DFT results

| crystal | functional | remark | upper bound on log10(k∞/s⁻¹) at 200 °C | upper bound on log10(k∞/s⁻¹) at 300 °C | upper bound on log10(k∞/s⁻¹) at 400 °C |
|---|---|---|---|---|---|
| gas-phase reaction GaCl(NMe2)2 → Ga(NMe2)2 + Cl | a collision-limit estimate on PBE0-D3(BJ) | not checked against measurements | -31.1 | -22.7 | -16.8 |
| gas-phase reaction Ir(allyl)(C2H4)2 → Ir(allyl)(C2H4) + C2H4 | a collision-limit estimate on r²SCAN-D4//PBE0-D3(BJ) | not checked against measurements | 1.4 | 4.4 | 6.5 |
| gas-phase reaction BiH2(NCO) → BiH2 + NCO | a collision-limit estimate on CCSD(T)//PBE0-D3(BJ) | not checked against measurements | -13.1 | -7.7 | -4.0 |
| the gas-phase reaction W(NtBu)2(NMe2)2 → W(NtBu)2(NMe2) + NMe2 | a collision-limit estimate on r²SCAN-D4//PBE0-D3(BJ) | not checked against measurements | -16.7 | -10.2 | -5.7 |